rhombohedral YSc₂Pd₄In intermetallic (R-3m), (10-10)-oriented surface, 4.0 Å film by GGA-PBEsol => E_surf 1.41 J/m2
monoclinic Nb₂CrMn₃Ru₆ intermetallic (C2/m) by SevenNet-l3i5 (machine-learned potential) => ΔHf -0.10 eV/atom
rhombohedral Ir₃RhCo₄ intermetallic (R3m) by PET-OMat-S (machine-learned potential) => incompressibility 247 GPa
cubic lithium scandium rhodium antimonide LiScRhSb (F-43m), Ru_Rh, 1 in 8 by SevenNet-0 (machine-learned potential) => substitutional energy 0.92 eV
Mn4Fe2Pd2CoNi3 (I4mm) by r²SCAN => mass density 8.360 g/cc, average distance from each atom to its closest neighbor 2.514 Å, lattice parameter a 4.004 Å, c lattice constant 19.31 Å, mean separation ⟨d⟩ between nickel and its 12 closest neighbors 2.621 Å, mean separation ⟨d⟩ between cobalt and its 12 closest neighbors 2.608 Å
MoPt2-type WPt₂, Fe_Pt, 1 in 18 by GGA-PBEsol => lattice parameter a 2.751 Å, b 3.928 Å, c lattice constant 8.245 Å, ⟨dNN⟩ (dopant site, 12-fold coordination) 2.723 Å, volume change per atom -0.810 %
IrCo5Al6 (Cmmm), (010) surface, 6.1 Å film by HSE => E_vac − EF 4.67 eV
orthorhombic lanthanum rhodium germanide LaRhGe₂ (Cmcm) by HISS => calculated band gap 0.00 eV
Sr6Pt2Au (P-31m) by SOGGA (remark: doubtful: it includes the strain energy of another functional's geometry) => ΔHf -0.46 eV/atom
hexagonal titanium zinc nitride Ti₂ZnN (P6₃/mmc), Ta_Ti, 1 in 16 by SOGGA11 (remark: doubtful: it includes the strain energy of another functional's geometry) => substitutional energy 0.76 eV
orthorhombic TiAu₂Zn₂ intermetallic (Cmcm), V_Zn (q = 0) (14-fold site), 30-atom cell, from the pure elements by LDA (remark: doubtful: it includes the strain energy of another functional's geometry) => defect formation energy 1.49 eV
tetragonal titanium nickel germanide TiNiGe₂ (P4/nmm) by LDA (remark: doubtful: it includes the strain energy of another functional's geometry) => ΔHf -0.54 eV/atom
triclinic Ta₃W₂Mo₂ intermetallic (P-1) by EAM (force field) => incompressibility 244 GPa
triclinic W₂NCl₈ (P-1) by N12 => density of electronic states g(E) within roughly 0.4 eV on either side of the Fermi level 0.641 states/eV per atom
full-Heusler Ba₂AuSb, V_Sb (q = 0), 32-atom cell by GGA-PBEsol => calculated energy separation between the highest filled and lowest empty states 0.000 eV
HfCoGe2 (P4/nmm), (101) surface, 10.4 Å film by LDA => E_vac − EF 4.97 eV
rhombohedral calcium cobalt oxide Ca₃Co₂O₆ (R-3c), Pt_Co (site 1 of 2), 1 in 8 by HSE (remark: doubtful: it includes the strain energy of another functional's geometry) => substitutional energy 2.93 eV
orthorhombic vanadium niobium tantalum oxide VNb₂TaO₈ (010) surface (Imm2), 6.8 Å film by MACE-MPA-0 (machine-learned potential) (remark: not the ground state) => E_surf 0.52 J/m2
Pb4AsI5 (C2/m) by BLYP => atomic volume 46.3 Å^3/atom
CuZnBi (F-43m), (110) surface, 10.9 Å film by HSE => calculated band gap 0.00 eV
tetragonal strontium lead selenide SrPbSe₂ (110) surface (P4/mmm), 18.4 Å film by r2SCAN+SOC => EA 3.57 eV
tetragonal rubidium potassium technetium oxide Rb₂KTcO₄ (I-4) by GGA-PBEsol (remark: doubtful) => harmonic mean of the directional hole effective masses 5.480 mₑ
orthorhombic Co₂PtCu₂ intermetallic (Immm) by optPBE-vdW => magnetic moment per atom 0.67 μB/atom
orthorhombic Ti₂TaMoPt₄Al₈ (Fmm2) by GGA-PBEsol => atomic volume 15.4 Å^3/atom
tetragonal indium aluminum phosphide In₃AlP₄ (I-42m), Pb_In (site 1 of 2), 1 in 12 by r²SCAN => lattice parameter a 5.818 Å, c lattice constant 11.62 Å, ⟨dNN⟩ (dopant site, 4-fold coordination) 2.705 Å, volume change per atom 1.372 %
SrPtAuSn2 (P4/nmm), (100) surface, 4.7 Å film by HSE => E_vac − EF 3.58 eV
K2Rb2OBr2 (I4/mmm), neutral antisite K on the Rb sublattice, 35-atom cell, from the pure elements by r2SCAN+D3(BJ)-ATM => defect formation energy 0.04 eV
orthorhombic beryllium cadmium selenide BeCdSe₂ (100) surface (Pmn2₁), 9.7 Å film by r2SCAN+SOC => calculated minimum direct energy gap 2.470 eV
SrIrGe3 (I4mm), (100) surface, 13.3 Å film by r2SCAN+SOC => E_vac − EF 3.90 eV
rhombohedral KBiSTe (11-20) surface (R3m), 8.6 Å film by HSE12 => calculated band gap 2.58 eV
NbAsO5 (P4/n), Hf substituting for Nb, 1 in 4 by r²SCAN => lattice parameter a 6.616 Å, c lattice constant 4.090 Å, ⟨dNN⟩ (dopant site, 5-fold coordination) 2.046 Å, volume change per atom 1.607 %
Fe₅Rh intermetallic, thin (100)-oriented layer, about 13 Å thick, with Os for the outermost Fe by GGA-PBEsol => average distance from each atom to its closest neighbor 2.446 Å, separation of the outermost nuclei along the surface normal 11.81 Å, minimum distance d_min from a substitution site to any atom in the rest of the slab 2.472 Å